Simulation summary

- 2D heterostructure PtSTe/PtSe2: r2SCAN+rVV10 with HSE06 band edges (remark: this method failed a lab check: barrier for holes) valence band discontinuity ΔEv (positive if higher in PtSe2) -0.655 eV